{"compound": "adsorbate-free In₂O₃(111) in the bixbyite structure", "system": "surface O atom (bonded to 3 In, and to Si of the adsorbate; 0.2 Å above the adsorbate-free surface's top heavy atom) beside reacted SiH2Cl2 (split into ClH2Si (on O) and Cl (on In)), surface concentration Γ = 0.56 nm⁻²", "method": "r2SCAN+rVV10", "remark": "other products may be lower", "shortest bond length O-In [Å]": 2.34, "longest bond length O-In [Å]": 2.43, "bond length O-Si (to the adsorbate) [Å]": 1.62}
{"compound": "amorphous Ga-Zn-O with Ga:Zn = 2:1", "system": "O atom (neighbours Ga at 1.82 Å (which has 4 O), Zn at 1.92 Å (4 O), Zn at 1.94 Å (5 O); 2.74 Å from the defect) at interstitial H (charge -1; as H on metal; nearest metals Ga at 1.6 Å, Ga at 2.7 Å, Zn at 2.8 Å, Zn at 3.0 Å and Ga at 3.0 Å)", "method": "r2SCAN ΔSCF", "remark": "not checked against measurements; a learned potential made the glass; usually not the lowest form at this charge; includes a lasting rearrangement of the glass; without the cell's charged background, about 0.2 eV higher per unit of positive charge", "core-level O 1s binding-energy shift (relative to its element's mean in the defect-free film) [eV]": -0.88}
{"compound": "gas-phase protolysis Cu(dmap)2 + CH3OH → Cu(CH3O)(dmap) + Hdmap", "system": "Hdmap: 1-dimethylamino-2-propanol, dmap: 1-dimethylamino-2-propoxide", "method": "PBE0-D3(BJ)//ωB97X-D3(BJ)", "remark": "the same calculation in ωB97M-V missed its lab check on activation energies; the saddle lies below the separated products", "activation enthalpy at 298 K (from separated reactants, doublet path) [kJ/mol]": -8.1}
{"compound": "N transfer from adsorbed HfNCl₃ to the Hf/N-terminated HfN(100) surface to give HfCl₃* and N*", "method": "rev-vdW-DF2", "remark": "this method missed its lab check; the saddle has no imaginary mode on a rigid slab; the barrier may be too low, as DFT didn't follow the whole path", "activation barrier from the adsorbed reactant [eV]": 3.59}
{"compound": "ZnMgO₂", "space_group": "#26", "system": "tantalum atom occupying a magnesium lattice site, chemically ordered alloy", "method": "r²SCAN", "Bader charge of the Ta atom (defect charge +3) [e]": 2.86}
{"compound": "amorphous In-Ga-O with In:Ga = 1:2", "system": "O atom (bonded to 1 In and 2 Ga at 1.83 to 2.03 Å), no defects, quench #4", "method": "r²SCAN", "remark": "such values missed their lab check; a learned potential made the glass", "quadrupole coupling C_Q of ¹⁷O [MHz]": 5.31, "field-gradient asymmetry η": 0.28}
{"compound": "C", "space_group": "#227", "system": "substitutional magnesium impurity paired with a substitutional oxygen impurity, charge -1, spin 1/2, about Cs symmetry, nucleus: Mg with 1 O at 1.75 Å and 10 C at 1.84 to 2.56 Å, part of the defect, 2.55 Å from the atom with the most spin", "method": "HSE06", "quadrupole coupling eQVzz/h of ²⁵Mg [MHz]": 15.8, "field-gradient asymmetry η": 0.17, "net spin on the atom (in its Voronoi cell) [electrons]": 0.008, "net s spin on the atom (in its PAW sphere) [electrons]": -0.001, "net d spin on the atom (in its PAW sphere) [electrons]": 0.002}
{"compound": "TiB2", "space_group": "P6/mmm", "system": "Ir migration by the vacancy mechanism, on Ti's site, paired with a vacancy of Ti, rich limits set by the pure elements or spontaneous vacancies, ignoring other compounds", "method": "RPBE on r2SCAN geometries", "remark": "the same calculation in r2SCAN missed its lab check; may not be converged with the cell's size; diffusion in real samples may be far faster", "activation energy of diffusion with equilibrium vacancies (Ti-rich) [eV]": 9.40, "activation energy of diffusion with equilibrium vacancies (B-rich) [eV]": 6.30}
{"compound": "amorphous In-Ga-O with In:Ga = 3:1", "system": "O atom (bonded to 2 In and 2 Ga; 2.84 Å from the defect) at interstitial H (charge -1; as H on metal; nearest metals Ga at 1.6 Å, Ga at 2.9 Å, In at 2.9 Å, In at 3.0 Å and Ga at 3.2 Å)", "method": "r²SCAN", "remark": "such values missed their lab check; a learned potential made the glass; usually not the lowest form at this charge", "quadrupole coupling C_Q of ¹⁷O [MHz]": -2.94, "field-gradient asymmetry η": 0.87}
{"compound": "hydroxylated α-Al2O3(0001), with 15.3 bridging OH per nm²", "system": "reaction (O)2AlMe* + H2O → (O)2Al(OH)* + CH4 (co-reactant's ligand exchange; following O-H* + AlMe3 → O-AlMe2* + CH4 and then O-H* + O-AlMe2* → (O)2AlMe* + CH4; the grafted Al is bonded to two O and one OH of the surface), 1.37 nm² cell", "method": "HSE06-D3(BJ)//r2SCAN+rVV10", "remark": "r2SCAN+rVV10 missed its lab check on barriers", "activation barrier (from the adsorbed state) [eV]": 1.23, "transition-state energy (relative to the separated reactants) [eV]": 0.57, "reverse barrier (from the adsorbed products) [eV]": 2.21}
{"compound": "3C-SiC", "space_group": "F-43m", "system": "B on Si's site", "method": "DD-RSH-CAM", "remark": "this method missed its lab check on levels", "zero phonon line (electron capture at charge 0) [eV]": 1.90, "relaxation energy (electron capture at charge 0) [eV]": 0.94, "mean phonon energy (electron capture at charge 0) [meV]": 61, "lower bound on the Huang Rhys factor (electron capture at charge 0)": 15.5, "classical barrier to nonradiative capture (electron capture at charge 0) [eV]": 0.24, "emission peak if radiative (electron capture at charge 0) [eV]": 0.95}
{"compound": "amorphous Ga-Zn-O with Ga:Zn = 1:1", "system": "Zn atom (bonded to 3 O and 1 H; to 4 O without the defect; 1.69 Å from the defect) at interstitial H (charge -1; as H on metal; nearest metals Zn at 1.6 Å, Zn at 1.7 Å, Ga at 3.2 Å, Ga at 3.2 Å and Ga at 3.5 Å)", "method": "LAK on r2SCAN geometries", "remark": "such values missed their lab check; a learned potential made the glass; usually not the lowest form at this charge; includes a lasting rearrangement of the glass", "quadrupole coupling C_Q of ⁶⁷Zn [MHz]": 10.8}
{"compound": "zinc-blende SiGe", "space_group": "F-43m", "system": "interstitial Mn, an ordered alloy, charge +2, spin 5/2, about Td symmetry, nucleus: Mn with 4 Si at 2.51 to 2.52 Å and 6 Ge at 2.83 Å, part of the defect and with the most spin", "method": "PBEsol on HSE06 geometries", "net spin on the atom (in its Voronoi cell) [electrons]": 3.436}
{"compound": "monoclinic ZrO2", "space_group": "P21/c", "system": "Tc on Zr's site, net spin 2 μB at charge -3 and 1 μB at charge -4, in a metastable form at charge -3", "method": "r²SCAN", "remark": "one charge is never the lowest (negative U); one vibration describes it poorly; the host also self-traps holes; such values missed their lab check", "emission width at 0 K (hole capture at charge -4) [eV]": 0.39}
{"compound": "RuSi", "space_group": "#221", "system": "vacancy-mediated migration of cadmium, Si-site species + V_Si pair, chemical-potential range cut off by elemental precipitation or spontaneous vacancies, stability against other compounds not imposed", "method": "RPBE on r2SCAN geometries", "remark": "the same calculation in r2SCAN missed its lab check; may not be converged with the cell's size; diffusion in real samples may be far faster", "activation energy of diffusion with equilibrium vacancies (Ru-rich) [eV]": 2.02, "activation energy of diffusion with equilibrium vacancies (Si-rich) [eV]": 2.49}
{"compound": "single Co adatom on N-covered Cu(111) (θ_N = 0.25 ML)", "method": "PBEsol", "remark": "not checked against measurements; a lower route may have been missed; the adatom is metastable, as it's lower once it enters or rearranges the surface; it may sink or react before it hops; functionals disagree on its spin; the added element's arrangement is assumed", "hopping diffusion barrier in the easiest direction [eV]": 0.966}
{"compound": "wet-etch step in which aqueous HF₂⁻ and NH₄⁺ together break the Ge-Si bond of the SiGe model Ge(OH)₃-SiH₃", "system": "associative route in 1 M pre-associated etchant with 3 extra explicit solvent waters, an alternative to the lowest-lying route located", "method": "PBE0-D3(BJ)/SMD//B3LYP-D4", "remark": "this method missed its lab check; ωB97M-V's barriers for Ge and SiGe are far above those from measured etch rates", "Gibbs energy barrier at 25 °C (largest rise from the reactants or any minimum reached first) [kJ/mol]": 160.2}
{"compound": "diamond cubic Si", "system": "substitutional platinum impurity paired with lithium in an interstitial position, ground-state configuration in each charge state", "method": "HSE06", "remark": "the spin is unsure; a charge isn't stable at this strain", "transition level above the valence band top at -2% biaxial strain in the (001) plane in the most favourable orientation (0/-1) [eV]": 0.913, "transition level above the valence band top at +2% biaxial strain in the (001) plane in the most favourable orientation (0/-1) [eV]": 0.879}
{"compound": "Ta at the Σ5(001) twist GB in fcc Ir", "system": "on Ir sites, solute coverage 2.71 atoms/nm²", "method": "r2SCAN + Landauer transport", "remark": "this method missed its lab check on pure metals' clean boundaries; may not be converged", "specific resistance added to the clean boundary's [fΩ m²]": 0.156, "specific resistance [fΩ m²]": 0.760, "mean electron reflection probability [%]": 60.6, "Landauer conductance per area [×10¹⁵ S/m²]": 0.7977}
{"compound": "SiH2I adsorbed on Co/Si-terminated CoSi(100) precovered with 1.3 iPr-amd per nm²", "system": "1.56 nm² cell, iPr-amd: N,N'-diisopropylacetamidinate", "method": "r2SCAN+rVV10//rev-vdW-DF2", "remark": "the same calculation in rev-vdW-DF2 missed its lab check on clean surfaces; the slab's lower magnetic state isn't used; the clean surface's cell may differ in width", "change in adsorption energy from the clean surface (positive if weaker) [eV]": -0.12}
{"compound": "β-Ga₂O₃", "space_group": "#12", "system": "hafnium atom occupying a gallium lattice site paired with a gallium vacancy, charge 0, spin 1, on the Ga site with 4 O at a mean 1.84 Å and the Ga site with 4 O at a mean 1.84 Å, about C2h symmetry, nucleus: Ga with 4 O at 1.83 to 1.88 Å, 3.28 Å from the atom with the most spin, mean of 4 alike", "method": "PBEsol on HSE06 geometries", "remark": "the isotropic part lacks core polarization", "isotropic ⁶⁹Ga hyperfine coupling a [MHz]": -2.46, "axial ⁶⁹Ga hyperfine coupling b (A∥ = a + 2b) [MHz]": 0.19}
{"compound": "the reaction Ni(CH2CHCH2)2* + H* → Ni(CH2CHCH2)* + CH3CHCH2* on Ni/Si-terminated NiSi(010) (axes b < a < c)", "method": "optB88-vdW//rev-vdW-DF2", "remark": "this method puts whole depositions too far uphill", "reaction energy (each species adsorbed separately) [eV]": -1.31}
{"compound": "clean Pt(111) single-crystal surface", "system": "ordered monolayer of the sulfonic acid C6H6O3S (R-SO3H → RSO3* + ½ H2, R = phenyl), 4.28 × 10¹⁴ molecules/cm², 2 per cell", "method": "optB88-vdW on rev-vdW-DF2 geometries", "remark": "this kind of calculation missed its lab check; such changes were mostly too negative; noisy by about 0.05 eV; includes a rearrangement of the surface", "change in work function on coating [eV]": -2.80}
{"compound": "RhH(CO)₄ on Rh(111) with 9.9 preadsorbed H atoms per nm²", "system": "1.01 nm² of surface per periodic cell", "method": "rev-vdW-DF2", "remark": "an adsorbed state may be short-lived; it may split as it lands", "shortest bond from adsorbate Rh to surface Rh [Å]": 2.62, "shortest bond from adsorbate C to surface Rh [Å]": 1.95, "shortest bond from adsorbate H to surface Rh [Å]": 1.69, "longest Rh-C bond length within the adsorbate [Å]": 2.22, "longest C-O bond length within the adsorbate [Å]": 1.18, "Rh-H bond length within the adsorbate [Å]": 1.90}